Computed values

[DFT (r2SCAN)] SbP in P-1: density of states within about 0.2 eV of the Fermi level = 0.170 states/eV per atom, mean Fermi velocity = 10.01 10⁵ m/s
[hybrid DFT (HSE06)] LaIr3Pt2 in P6/mmm, neutral iridium-on-platinum antisite defect, 36-atom cell, from the pure elements (remark: doubtful: it includes the strain energy of another functional's geometry): defect formation energy = 0.83 eV
[hybrid DFT (HSE06)] Sr5Bi2O2 in P4/mmm, scandium substitutional on strontium (12-fold site), 1 in 20 (remark: doubtful: the moment doesn't fit the electron count, so bands are partly filled on this k-mesh): calculated widest gap near the Fermi level = 0.858 eV, calculated gap between filled and empty levels = 0.000 eV, net spin moment of the cell = 0.750 μB, largest spin moment on one atom = 0.346 μB
[hybrid DFT (HSE06)] Nb4B2SnAs in P-6m2: density of states within about 0.4 eV of the Fermi level = 0.281 states/eV per atom
[BLYP] Sr2IrPt3Ga4 in P-4m2, neutral gallium-on-platinum antisite defect (4-fold site), 30-atom cell, from the pure elements (remark: doubtful: it includes the strain energy of another functional's geometry): defect formation energy = 1.77 eV
[AM05] breyite (CaSiO3) in P-1, bismuth substitutional on calcium (site 1 of 3), 1 in 6 (remark: doubtful: it includes the strain energy of another functional's geometry): substitution energy = 6.37 eV
[hybrid DFT (HSE06)] MgHg2Zn2Te5 in Imm2, (100) surface, 8.9 Å film: calculated band gap = 1.71 eV
[DFT (PBEsol)] Ba2ZnAsSb in P21/m: bulk modulus = 30 GPa
[r2SCAN+D3(BJ)] ZnC in P-3m1, silicon substitutional on carbon, 1 in 18: lattice constant a = 2.506 Å, lattice constant c = 9.447 Å, mean distance from the doped site to its 3 nearest neighbours = 1.767 Å, change in volume per atom = 0.398 %
[DFT (PBEsol)] NbIr3 in Pm-3m, Co substituting for Ir, 8.33% Co: density of states within about 0.4 eV of the Fermi level = 0.464 states/eV per atom
[r2SCAN+rVV10] (100)-oriented Mg4RhNi surface in I422, 12.4 Å film (remark: doubtful): density of states within about 0.2 eV of the Fermi level = 0.401 states/eV per atom
[DFT (PBEsol)] Fe3B2 in P4/mbm: density of states within about 0.4 eV of the Fermi level = 0.793 states/eV per atom, spin polarisation near the Fermi level = -20.30 %, largest spin moment on one atom = 1.827 μB
[DFT (r2SCAN)] Mg2ZnBN3 in P63/mmc, neutral boron vacancy, 42-atom cell: mean outward shift of the defect site's first shell of neighbours = -0.619 Å, largest shift of a host atom = 0.619 Å
[hybrid DFT (HSE06)] NbWS2Se2 in P3m1, neutral native tungsten interstitial, 48-atom cell, from the pure elements (remark: doubtful: it includes the strain energy of another functional's geometry): defect formation energy = 5.55 eV
[DFT (PBEsol)] Al4Ga2PN5 in C2: volume = 10.1 Å³ per atom
[DFT (r2SCAN)] (11-20)-oriented IrCo surface in P-6m2, 5.3 Å film: mean distance to the nearest neighbour = 2.490 Å, distance between the film's outermost nuclei = 3.681 Å, shortest distance between two atoms = 2.477 Å
[DFT (r2SCAN)] (110)-oriented W2PtPd3 surface in Pmm2, 4.5 Å film: density of states within about 0.2 eV of the Fermi level = 0.749 states/eV per atom
[MACE-MPA-0 (machine-learned potential)] ordered ZrI2Br0.75Cl0.25 in Cm (remark: doubtful: it includes the strain energy of another functional's geometry): energy of formation = -1.31 eV per atom
[DFT (LDA)] HfCu2Si2 in I4/mmm, lead substitutional on silicon, 1 in 10 (remark: doubtful: it includes the strain energy of another functional's geometry): substitution energy = 2.77 eV
[DFT (r2SCAN)] YPd2ZnGa2 in P-3m1, (10-10) surface, 11.0 Å film: work function = 4.43 eV
[SevenNet-l3i5 (machine-learned potential)] CoNiCu6 in P3m1: lowest optical phonon at the zone centre (negative if imaginary) = 41.00 cm⁻¹
[DFT (r2SCAN)] Ti3Se4 in P63/m, gallium substitutional on titanium, 8.33% Ga: lattice constant a = 9.874 Å, lattice constant c = 3.642 Å, mean distance from the doped site to its 6 nearest neighbours = 2.654 Å, change in volume per atom = 1.673 %
[rev-vdW-DF2] Ti4Nb3Pt2, (10-10) surface slab, about 8 Å thick (on the ordered crystal's own axes), with Au for the outermost Pt: density of states within about 0.2 eV of the Fermi level = 1.111 states/eV per atom
[hybrid DFT (HSE06)] Sc2PBi in P63/mmc, (11-20) surface, 5.7 Å film: calculated band gap = 0.35 eV